{"formula": "1T-ZrTe2", "case": "Pt_Zr defect, 1 in 9", "xc": "HSE06 hybrid DFT", "remark": "doubtful: it includes the strain energy of another functional's geometry", "substitutional energy [eV]": 2.70}
{"formula": "NbRh", "sg": "Pmma", "case": "Hf substituting for Nb (site 2 of 2), 1 in 12", "xc": "DFT-LDA", "remark": "doubtful: it includes the strain energy of another functional's geometry", "substitutional energy [eV]": -0.50}
{"formula": "ordered Sn0.125Ge0.25Si0.625", "sg": "P3m1", "case": "Co_Si defect (site 4 of 10), 1 in 30", "xc": "HSE06 hybrid DFT", "substitutional energy [eV]": 2.35}
{"formula": "CsSnSb", "sg": "P3m1", "case": "Te_Sb defect, 1 in 9", "xc": "r2SCAN+D3(BJ)", "remark": "doubtful: it includes the strain energy of another functional's geometry", "substitutional energy [eV]": -0.02}
{"formula": "Sc4As3Te", "sg": "Cmmm", "case": "Mo_Sc defect (next to 5 As and 1 Te), 1 in 16", "xc": "r2SCAN+SOC", "remark": "doubtful: it includes the strain energy of another functional's geometry", "substitutional energy [eV]": 4.12}
{"formula": "Ti2GeO6", "sg": "P42/mnm", "case": "Hf substituting for Ti, 1 in 8", "xc": "r2SCAN meta-GGA", "substitutional energy [eV]": -0.95}
{"formula": "SrNiSi2", "sg": "R-3m", "case": "As_Si defect, 1 in 16", "xc": "HSE06 hybrid DFT", "substitutional energy [eV]": -0.22}
{"formula": "CuCd2GaS4", "sg": "Cm", "case": "Ge_Ga defect, 1 in 4", "xc": "HSE06 hybrid DFT", "remark": "doubtful: it includes the strain energy of another functional's geometry", "substitutional energy [eV]": 1.87}
{"formula": "LiNbO2", "sg": "P63/mmc", "case": "Pt substituting for Li, 1 in 8", "xc": "DFT (PBEsol)", "substitutional energy [eV]": 5.94}
{"formula": "O1-NiO2", "sg": "P-3m1", "case": "Au_Ni defect, 1 in 9", "xc": "rVV10", "substitutional energy [eV]": 3.54}
{"formula": "Sc3GaAl2N6", "sg": "P3m1", "case": "P_N defect (site 6 of 6), 1 in 18", "xc": "r2SCAN+rVV10", "remark": "doubtful: it includes the strain energy of another functional's geometry", "substitutional energy [eV]": 1.69}
{"formula": "CuInTe2", "sg": "I-42d", "case": "Lu_In defect, 1 in 8", "xc": "vdW-DF-C09", "remark": "doubtful: it includes the strain energy of another functional's geometry", "substitutional energy [eV]": -1.45}
{"formula": "SnGe11", "sg": "P-4m2", "case": "B_Ge defect (site 1 of 6), 1 in 44", "xc": "r2SCAN meta-GGA", "substitutional energy [eV]": 1.03}
{"formula": "PtPd6Au", "sg": "P4/mmm", "case": "Cu substituting for Pt, 1 in 4", "xc": "r2SCAN+rVV10", "substitutional energy [eV]": -0.19}
{"formula": "BaO8Cl2", "sg": "Fddd", "case": "F_O defect (2-fold site), 1 in 32", "xc": "r2SCAN-L", "remark": "doubtful: it includes the strain energy of another functional's geometry", "substitutional energy [eV]": -0.40}
{"formula": "zinc-blende GaAs", "sg": "F-43m", "case": "P substituting for Ga, 1 in 16", "xc": "DFT (PBEsol)", "substitutional energy [eV]": 2.39}
{"formula": "InSb", "sg": "P3m1", "case": "Se_In defect, 1 in 18", "xc": "r2SCAN meta-GGA", "remark": "doubtful", "substitutional energy [eV]": 2.08}
{"formula": "YAu2Ga2", "sg": "Cmme", "case": "Si_Ga defect (4-fold site), 1 in 12", "xc": "SevenNet-l3i5 (machine-learned potential)", "substitutional energy [eV]": 0.42}
{"formula": "Cu2PdGeSe4", "sg": "I-42m", "case": "P_Se defect, 1 in 16", "xc": "r2SCAN+rVV10", "remark": "doubtful: it includes the strain energy of another functional's geometry", "substitutional energy [eV]": 0.37}
{"formula": "AlB2-type MnB2", "case": "Mg_Mn defect, 1 in 8", "xc": "DFT-LDA", "remark": "doubtful: it includes the strain energy of another functional's geometry", "substitutional energy [eV]": 1.76}
{"formula": "tetragonal PbTiO3", "case": "Pt_Ti defect, 1 in 6", "xc": "SCAN+rVV10", "remark": "doubtful: it includes the strain energy of another functional's geometry", "substitutional energy [eV]": 8.55}
{"formula": "Ga6N3P2As", "sg": "Pm", "case": "Cd_Ga defect (site 4 of 6), 1 in 12", "xc": "HSE06 hybrid DFT", "substitutional energy [eV]": 1.94}
{"formula": "InGa4N5", "sg": "Cm", "case": "Al substituting for Ga (site 3 of 4), 1 in 12", "xc": "BEEF-vdW", "remark": "doubtful: it includes the strain energy of another functional's geometry", "substitutional energy [eV]": -1.89}
{"formula": "Co5Al6", "sg": "C2/m", "case": "Sn_Al defect (12-fold site), 1 in 18", "xc": "rev-vdW-DF2", "remark": "doubtful: it includes the strain energy of another functional's geometry", "substitutional energy [eV]": 1.13}
{"formula": "ordered MoSe0.5Te1.5", "sg": "P2/m", "case": "I_Se defect, 1 in 4", "xc": "r2SCAN meta-GGA", "remark": "doubtful: it includes the strain energy of another functional's geometry", "substitutional energy [eV]": 1.52}
{"formula": "Ti3Sn", "sg": "Pm-3m", "case": "Sb_Sn defect, 1 in 8", "xc": "DFT-LDA", "remark": "doubtful: it includes the strain energy of another functional's geometry", "substitutional energy [eV]": -0.26}
{"formula": "BaMg2Ge2", "sg": "I4/mmm", "case": "Sn substituting for Mg, 1 in 10", "xc": "DFT-LDA", "remark": "doubtful: it includes the strain energy of another functional's geometry", "substitutional energy [eV]": 0.52}
{"formula": "BaSbAs", "sg": "P3m1", "case": "Ni_As defect, 1 in 9", "xc": "DFT (PBEsol)", "substitutional energy [eV]": 0.47}
{"formula": "Ga3AlP3Sb", "sg": "P3m1", "case": "Ge_Ga defect (site 2 of 6), 1 in 18", "xc": "AM05", "remark": "doubtful: it includes the strain energy of another functional's geometry", "substitutional energy [eV]": 1.04}
{"formula": "HfTaSe", "sg": "P4/nmm", "case": "Mo substituting for Ta, 1 in 8", "xc": "MS-B86bl", "remark": "doubtful: it includes the strain energy of another functional's geometry", "substitutional energy [eV]": -0.12}
{"formula": "Ti3In", "sg": "Pm-3m", "case": "Ge_In defect, 1 in 8", "xc": "PET-MAD-S 1.6 (machine-learned potential)", "substitutional energy [eV]": -1.13}
{"formula": "La3Rh9B2Sb", "sg": "P-3m1", "case": "F_B defect, 1 in 4", "xc": "r2SCAN meta-GGA", "substitutional energy [eV]": 0.43}